formula, system, functional, remark, result
hydroxylated m-ZrO2(-111) with 4.5 bridging OH/nm², "reaction O-[C3H9Si]* + Ru(EtCp)2 → O-Ru(EtCp)* + [C3H9Si]EtCp (Ru(EtCp)2 = bis(ethylcyclopentadienyl)ruthenium) at a full inhibitor layer of (dimethylamino)trimethylsilane (bound by SiMe3(NMe2) + H* → SiC3H9* + C2H7N; 3.0 per nm²), 1.33 nm² cell, gas at 10 Pa", transition-state theory on HSE06-D3(BJ)//r²SCAN+rVV10, "not checked against measurements; from a constrained structure, not a true saddle; with estimated vibrations", log10 of the rate constant from the adsorbed state in s⁻¹ at 250 °C -50.1
a-InGaZnO4 obtained at a quenching rate of 270 K ps⁻¹, "O atom (neighbours Ga at 1.86 Å (which has 4 O), Zn at 1.95 Å (4 O), In at 2.09 Å (4 O)), defect-free, quenched sample 2, 1 eV broadening, energy scale calibrated to ZnO's measured peak", r²SCAN with a full core hole, such values missed their lab check; a learned potential made the glass, "O K-edge absorption onset at a cross section of 0.25 Mb 532.32 eV; E_centroid (O K-edge XAS, 528–548 eV) 538.42 eV; O K-edge NEXAFS peak energy (sole peak) 534.9 eV"
"V_O with 2 N substituting for 2 adjacent O, near the amorphous HfO2/amorphous In3GaZn2O8 interface", 0.1 Å into the amorphous HfO2 from interface 1, HISS, one site in one model; a metastable level in HSE06; the glass itself may hold the carrier; a nearby site is lower; a lower state of another sort isn't counted; the defect moves or rebonds away from this site; includes a wider rearrangement of the stack; the same calculation in HSE06 missed its lab check, thermodynamic charge-state transition energy (+2/+1) measured from the valence band top of amorphous In3GaZn2O8 2.78 eV
amorphous In-Ga-Zn-O (In:Ga:Zn = 2:1:1), "Zn atom (with a share of the trapped electrons; neighbours O at 2.02, 2.10 and 2.18 Å; nearest metal Zn at 2.57 Å; 1.58 Å from the defect) at an O vacancy (charge 0; the missing O was bonded to 2 In and 2 Zn; nearest metals Zn at 1.6 Å, Zn at 1.9 Å, In at 2.1 Å, In at 2.5 Å and Ga at 3.4 Å)", LAK ΔSCF on r²SCAN geometries, not checked against measurements; a learned potential made the glass, ΔEB(Zn 2p) with respect to the pristine-film Zn average 0.28 eV
gaseous SiI3CH3, -, PBE0-D3(BJ), -, electric dipole moment 1.56 D; HOMO energy -7.51 eV; theoretical E_LUMO − E_HOMO 5.65 eV; E_ZPE 105.6 kJ mol⁻¹; standard entropy S° at 298 K 404 J/(mol K)
W on Ga's site with added H near the interface of amorphous Al2O3 on amorphous InGa3Zn2O8, 6.3 Å into the amorphous InGa3Zn2O8 from interface 1, TASK, one site in one model; the glass itself may hold the carrier; includes a wider rearrangement of the stack; an unsure charge correction; the same calculation in HSE06 missed its lab check, thermodynamic charge-state transition energy (+4/+3) measured from the valence band top of amorphous InGa3Zn2O8 1.84 eV
an O vacancy near the interface of amorphous HfO2 on amorphous InGaZnO4, "1.9 Å into the amorphous HfO2 from interface 1, total charge +2, reaction: H in the O vacancy + H on a nearby anion → the vacancy + H2", HISS, one path at one site in one model; the reactants have a lower arrangement; not checked against measurements, forward activation energy 0.62 eV; ΔE_rxn 0.10 eV
hydroxylated hexagonal La2O3(0001) surface with 10.0 OH/nm², "band of the bend of OH bonded to three La (mixed with the bend of OH bonded to two La; the 4th highest in wavenumber of 6 such; 5 modes per cell), 1.2 nm² cell", PBEsol, not checked against measurements; one of several forms of this termination, IR intensity per cell from the dynamic dipole normal to the surface 59 km/mol